Heusler ScPd2Al [Fm-3m] | GGA-PBEsol | rise of pressure for each kelvin at fixed volume and 300 K by PBEsol: 5.84 MPa/K
Al [Fm-3m] | GGA-PBEsol | rise of pressure for each kelvin at fixed volume and 300 K by PBEsol: 4.83 MPa/K
ordered In0.25Al0.75 [Pm-3m, cubic] | GGA-PBEsol | rise of pressure for each kelvin at fixed volume and 300 K by PBEsol: 5.32 MPa/K